Nb-W-Mo compound NbW3Mo2 (P4/mmm, No. 123) by PBEsol -> bulk modulus 284 GPa
Rb2Li4Ac2Bi3Sb (Cm, No. 8) by SevenNet-l3i5 (machine-learned potential) -> bulk modulus 16 GPa
Na2Li4W3O12 (sodium lithium tungsten oxide) (P-1, No. 2) by PBEsol -> bulk modulus 35 GPa
PdPtGe (palladium platinum germanide) (P4/nmm, No. 129) by PBEsol -> bulk modulus 186 GPa
ordered Cd0.4Hg0.2Zn0.4S (Cm, No. 8) by PET-OMat-S (machine-learned potential) -> bulk modulus 58 GPa
FeCuSbAsO6 (R3, No. 146) by CHGNet 0.3.0 (machine-learned potential) -> bulk modulus 113 GPa
Ag2Sn2SiGeSe8 (C2) by MACE-MPA-0 (machine-learned potential) -> bulk modulus 17 GPa
BaScCuTe3 (barium scandium copper telluride) (P21/m, No. 11) by PBEsol -> bulk modulus 40 GPa
In2AsSb (I-42d) by r²SCAN -> bulk modulus 50 GPa
Fe-Ir compound Fe2Ir (C2/m, No. 12) by MACE-MPA-0 (machine-learned potential) -> bulk modulus 179 GPa
Mg-Rh-Au compound Mg2RhAu (P4/mmm, No. 123) by MACE-MPA-0 (machine-learned potential) -> bulk modulus 88 GPa
LiSrP (lithium strontium phosphide) (Pnma, No. 62) by r²SCAN -> bulk modulus 45 GPa